We ran r2SCAN with HSE06 band edges on O-site F in Ag₁₀Si₄O₁₃ in P-1 (2i site, fractional coordinates 0.02, 0.79, 0.12, in equilibrium with the competing phases the host would decompose into) and found that its E_form (E_F at midgap) is 0.71 eV.
When a defect pair of Zr-site Al and Zr-site La in monoclinic zirconia is calculated with HSE (remark: the host may rearrange around Al_Zr–La_Zr(0)), the binding energy of the complex (Al_Zr (q = 0) + La_Zr (q = 0) → (Al_Zr–La_Zr) (q = 0), isolated defects minus complex) is 2.06 eV.